First-principles data

| formula | symmetry | method | remark | formation energy [eV/atom] | measured |
|---|---|---|---|---|---|
| orthorhombic PdWSi | Pnma, orthorhombic | GGA-PBEsol | - | -0.27 | - |
| tetragonal Cu4HgS5 | I-4, tetragonal | r²SCAN | - | -0.25 | - |
| monoclinic LaSrF5 | C2/c, monoclinic | BLYP | doubtful: it includes the strain energy of another functional's geometry | -4.22 | - |
| monoclinic Pd3PtGe4 | Pm, monoclinic | r²SCAN | - | -0.45 | - |
| monoclinic CdAg2SiS2Se2 | C2, monoclinic | GGA-PBEsol | - | -0.38 | - |
| Ag2CdSiSTe3 | Cm | LDA | doubtful: it includes the strain energy of another functional's geometry | -0.16 | - |
| triclinic TiCaK2Se4 | P1, triclinic | r²SCAN | - | -1.61 | - |
| BaRh3Pb2 | P6/mmm | r2SCAN-L | doubtful: it includes the strain energy of another functional's geometry | -0.27 | - |
| hexagonal HfPo | P6_3/mmc, hexagonal | HSE06 | doubtful: it includes the strain energy of another functional's geometry | -0.25 | - |
| Mg4PdHg2 | R-3m | MACE-MPA-0 (machine-learned potential) | - | -0.33 | - |
| trigonal MgHgSeTe | P3m1, trigonal | r²SCAN | - | -0.69 | - |
| C10H10O4Se2 | P-1 | rVV10 | - | -0.36 | - |
| hexagonal Co2Ir3Mo | P-6m2, hexagonal | r²SCAN | - | -0.08 | - |
| Hf5In3 | Cmmm | r2SCAN-L | doubtful: it includes the strain energy of another functional's geometry | -0.11 | - |
| Ti2V3N5 | P-6m2 | r²SCAN | doubtful | -1.46 | - |
| monoclinic XeF3 | P2_1/c, monoclinic | r2SCAN+D3(BJ) | - | -0.66 | - |
| trigonal SnPb5Se6 | P-3m1, trigonal | GGA-PBEsol | doubtful: it includes the strain energy of another functional's geometry | -0.58 | - |
| TiTaGe | P4/nmm | LDA | doubtful: it includes the strain energy of another functional's geometry | -0.48 | - |
| orthorhombic Cd2AgMgTe4 | Ama2, orthorhombic | GGA-PBEsol | - | -0.34 | - |
| CoSn | C2/m | HSE06 | - | 0.23 | CoSn (P6/mmm): formation enthalpy -7 kcal/mol (298 K) |
| rhombohedral PbAl2MgO6 | R3, rhombohedral | optPBE-vdW | - | -2.50 | - |
| Ni2Co3Ge | P-3m1 | GGA-PBEsol | - | -0.04 | - |
| Ba2IrNiZn6 | R-3m | BEEF-vdW | doubtful: it includes the strain energy of another functional's geometry | -0.30 | - |
| rhombohedral Sb6TeO12 | R-3, rhombohedral | GGA-PBEsol | - | -1.30 | - |
| AgRhGeS4 | Imma | HSE06 | doubtful: it includes the strain energy of another functional's geometry | -0.49 | - |
| tetragonal PbInTe2 | P4/mmm, tetragonal | LDA | doubtful: it includes the strain energy of another functional's geometry | -0.28 | - |
| orthorhombic RuGe2 | Cmce, orthorhombic | PET-OMat-S (machine-learned potential) | - | -0.12 | - |
| orthorhombic Al6Ta3Hf2 | Cmmm, orthorhombic | r²SCAN | - | -0.27 | - |
| rhombohedral Nb5CN4 | R-3m, rhombohedral | vdW-DF3-opt2 | - | -1.11 | - |
| C6H6Br2N2O | P-1 | LDA | doubtful: it includes the strain energy of another functional's geometry | -0.32 | - |
| 1T-niobium(IV) sulfide | - | r2SCAN+D3(BJ) | - | -1.24 | NbS2 (phase not stated): formation enthalpy -356 kJ/mol (298.15 K) |
| monoclinic ZnAu2MgBa | C2, monoclinic | optB88-vdW | doubtful: it includes the strain energy of another functional's geometry | -0.62 | - |